Calculated properties

A neutral oxygen-site vacancy (v_{O}) (next to 1 Ca and 5 Mg) in CaMg6O8V (P4/mmm) (32-atom cell) was studied in r2SCAN-L, where its net spin magnetic moment per cell equals 6 Bohr magnetons and its maximum site-projected spin moment equals 2.560 Bohr magnetons.
Within PBEsol, Y substituting for Hf in HfO2 (Pca21) (25% Y) is found to have a net spin magnetic moment per cell of 1 Bohr magnetons and a maximum site-projected spin moment of 0.252 Bohr magnetons.
Titanium-site bismuth (Bi_{Ti}) in MnO6Sc2Ti (R3) (1 in 4) was studied in r²SCAN, where its net spin magnetic moment per cell equals 19 Bohr magnetons and its maximum site-projected spin moment equals 4.206 Bohr magnetons.
Cadmium-site titanium (Ti_{Cd}) in zinc-blende cadmium sulfide (F-43m) (1 in 16) was studied in DD-RSH-CAM (remark: doubtful), where its net spin magnetic moment per cell equals 2 Bohr magnetons and its maximum site-projected spin moment equals 1.613 Bohr magnetons.
Within HSE06, sulfur-site arsenic (As_{S}) in GeMn2S4 (I41/amd) (1 in 16) is found to have a net spin magnetic moment per cell of 32.41 Bohr magnetons and a maximum site-projected spin moment of 3.965 Bohr magnetons.
Within PBEsol, a neutral Mg vacancy in MgCd3O4 (Cmmm) (32-atom cell) (remark: doubtful) is found to have a net spin magnetic moment per cell of 0.351 Bohr magnetons and a maximum site-projected spin moment of 0.050 Bohr magnetons.
A neutral lead antisite on the tellurium site (Pb_{Te}) (site 1 of 2) in CdPb3SeTe3 (Pmmm) (32-atom cell) was studied in r2SCAN+rVV10 (remark: doubtful: the moment doesn't fit the electron count, so bands are partly filled on this k-mesh), where its net spin magnetic moment per cell equals 0.990 Bohr magnetons and its maximum site-projected spin moment equals 0.190 Bohr magnetons.
S substituting for Br (5-fold site) in K2NiBr5 (I4mm) (1 in 20) was studied in PBEsol, where its net spin magnetic moment per cell equals 3 Bohr magnetons and its maximum site-projected spin moment equals 0.625 Bohr magnetons.
Within SCAN+rVV10, selenium-site phosphorus (P_{Se}) (next to 4 Cd) in Cd3Hg3S4Se2 (P3m1) (1 in 6) (remark: doubtful) is found to have a net spin magnetic moment per cell of 0.458 Bohr magnetons and a maximum site-projected spin moment of 0.062 Bohr magnetons.
Nitrogen-site oxygen (O_{N}) (site 1 of 2) in Ba2BrCIN2 (Cm) (1 in 8) was studied in r²SCAN (remark: doubtful: the moment doesn't fit the electron count, so bands are partly filled on this k-mesh), where its net spin magnetic moment per cell equals 0.776 Bohr magnetons and its maximum site-projected spin moment equals 0.026 Bohr magnetons.
Indium-site palladium (Pd_{In}) (next to 1 Cl and 5 I) in ClI3In4 (Cmmm) (1 in 16) was studied in HSE06, where its net spin magnetic moment per cell equals 1 Bohr magnetons and its maximum site-projected spin moment equals 0.658 Bohr magnetons.
Within r²SCAN, sulfur-site phosphorus (P_{S}) (site 4 of 6) in HfS3SeSn (P3m1) (1 in 18) is found to have a net spin magnetic moment per cell of 1 Bohr magnetons and a maximum site-projected spin moment of 0.454 Bohr magnetons.
Magnesium-site gallium (Ga_{Mg}) (site 2 of 2) in beta-magnesium molybdate (25% Ga) was studied in PBEsol, where its net spin magnetic moment per cell equals 0.985 Bohr magnetons.
Within LDA, Zn substituting for Sb (site 3 of 3) in ScGeSb3Te7 (P3m1) (1 in 9) (remark: doubtful) is found to have a net spin magnetic moment per cell of 0.011 Bohr magnetons and a maximum site-projected spin moment of 0.001 Bohr magnetons.
Within PBEsol, fluorine-site sulfur (S_{F}) in CdF6GaIn (P312) (1 in 18) is found to have a net spin magnetic moment per cell of 1 Bohr magnetons.
A neutral F interstitial in K3NaMo2O8 (P-3m1) (42-atom cell) was studied in r2SCAN+rVV10, where its net spin magnetic moment per cell equals 1 Bohr magnetons and its maximum site-projected spin moment equals 0.423 Bohr magnetons.